First-principles data

At the PBEsol on HSE06 geometries level, the Li–Hf complex (Li_{Al}–Hf_{Al}) in wurtzite aluminum nitride (charge 0, spin 1/2, about C1 symmetry, nucleus: Al with 4 N at 1.87 to 1.89 Å, 1.89 Å from the atom with the most spin, the lower in isotropic coupling's size of 2 such) (remark: the isotropic part lacks core polarization) shows an isotropic ²⁷Al HFCC of -21.5 MHz and a b(²⁷Al) = (A∥ − A_iso)/2 of 0.86 MHz.
According to PBEsol on HSE06 geometries, the vacancy–Ga complex (V_{O}–Ga_{Al}) in α-aluminium oxide (charge +1, spin 1/2, about C1 symmetry, nucleus: Al with 5 O at 1.78 to 1.96 Å, 2.88 Å from the atom with the most spin) (remark: this charge is never the stable one; the isotropic part lacks core polarization) has an isotropic ²⁷Al HFCC of 20.6 MHz and a b(²⁷Al) = (A∥ − A_iso)/2 of 4.03 MHz.